* gaseous Ge(SiCl3)Cl3⁻, doublet, anion of: trichloro(trichlorosilyl)germane: ωB97X-D3(BJ) minimum Hirshfeld spin population ρs among Cl atoms bonded only to the central Ge 0.07, maximum Hirshfeld spin population (α − β) of one monoatomic chlorine ligand on the central germanium 0.20
* monoclinic hafnia (No. 14), carbon at an interstitial site, net spin moment: 1 μB for charge -3, 0 μB for charge -4, metastable defect configuration for charge -3: DD-r²SCAN (remark: one charge is never the lowest (negative U); the same atoms are lower as another defect; an unsure charge correction) ΔQ (-3/-4) 3.99 amu^½ Å, largest atomic displacement between the -3 and -4 charge states 0.26 Å